DFT results

chlorine adatom layer on (110)-oriented tetragonal-phase MoSi2 with Mo/Si surface termination, 1.25 nm² cell | harmonic free energies on optB88-vdW//rev-vdW-DF2 (remark: not checked against measurements; rough, and ignores reactions) | equilibrium coverage at 200 °C and 10 Pa Cl2 9.6 per nm² | equilibrium coverage at 300 °C and 10 Pa Cl2 9.6 per nm² | equilibrium coverage at 400 °C and 10 Pa Cl2 9.6 per nm²